Simulation summary

trigonal AgGaOS (space group P3m1, #156) by PBE (remark: doubtful) -> mean magnitude of the group velocity on the Fermi surface 2.526 10⁵ m/s
tetragonal intermetallic AlPt$_{2}$ (space group I4/mmm, #139) by PBEsol (remark: doubtful) -> mean magnitude of the group velocity on the Fermi surface 8.118 10⁵ m/s
L11 NiCu (space group R-3m, #166), under uniaxial strain of +1.5% in the [0001] direction by PBEsol -> mean magnitude of the group velocity on the Fermi surface 3.557 10⁵ m/s, maximum local spin moment 0.122 μ_B, strain energy 2.080 meV atom⁻¹, axial stress under uniaxial loading (tensile positive) 4.367 GPa
rhombohedral intermetallic GaAl (space group R-3m, #166), (10-10) biaxial strain, ε = +3% by PBE (remark: doubtful) -> mean magnitude of the group velocity on the Fermi surface 14.40 10⁵ m/s, strain energy -1.535 meV atom⁻¹